YTe2 (C2/m) was studied in r2SCAN+rVV10, where its Te–Te nearest-neighbor distance equals 2.80 angstrom and its minimum yttrium–tellurium bond distance d$_{min}$ equals 3.14 angstrom.
Within r2SCAN+rVV10, HfSe$_{2}$S (P2$_{1}$/m, #11) is found to have an average Bader volume of Hf of 12.4 Å³, an average Bader volume of Se of 27.0 Å³ and an average Bader volume of S of 22.8 Å³.
Chevrel-phase Mo$_{6}$TlSe$_{8}$ was studied in r2SCAN meta-GGA, where its plasma energy equals 1.28 eV, its √⟨v_F²⟩ equals 1.41 ×10⁵ m/s, its product of resistivity and mean free path equals 49.5 ×10⁻¹⁶ Ω m², its minimum plasma frequency equals 1.23 eV, its maximum plasma frequency equals 1.38 eV and its resistivity–mean free path product along the best axis equals 45.9 ×10⁻¹⁶ Ω m².
RbLiS (P4/nmm) was studied in HSE06 hybrid DFT, where its calculated band gap E$_{g}$ equals 3.84 eV.